KOCN [Ima2] by DFT-r2SCAN => total magnetic moment per atom 0.00 μ_B/atom
Dy2FeAsO7 [Imma] by r²SCAN+U (remark: 4f moments left out) => maximum local moment m_max 3.99 μB, μ_0M_s 0.00 T, FM stabilisation energy against the most favourable competing order -62 meV per magnetic atom
monoclinic Al4SrO7 [C2/c], neutral point defect V_O, O-rich chemical potentials by DFT-HSE06 => defect formation energy 6.17 eV
CsTeF5 [Pnma], (210) surface by r²SCAN+rVV10 => surface energy γ 0.17 J m⁻²
YCu [Pm-3m] by DFT-r2SCAN => cell volume per atom 20.8 A^3/atom
HfTi3P2 [I4mm] by DFT-r2SCAN => shear modulus G 90 GPa, Young's modulus E 228 GPa
(131)-oriented orthorhombic ordered TiGa1.5Al0.5 surface [Cmmm], slab: large by RPBE => OH adsorption energy (RPBE) -1.00 eV
BaAg2Te2 [Pnma] by DFT-HSE06 => calculated minimum direct energy gap 1.45 eV, calculated band gap including spin-orbit coupling 1.28 eV
orthorhombic SrKP [Pnma] by DFT-r2SCAN => cell volume per atom 31.9 A^3/atom
trigonal Ta2FeBa3O9 [P-3m1] by DFT-r2SCAN => total magnetic moment per atom 0.00 μ_B/atom
rhombohedral NaAsF6 [R-3] by r²SCAN+rVV10 => total magnetic moment per atom 0.00 μ_B/atom
Ho2TeS2 [P-3m1] by DFT-HSE06 (remark: 4f levels left out) => calculated minimum direct energy gap 2.92 eV, calculated band gap including spin-orbit coupling 2.29 eV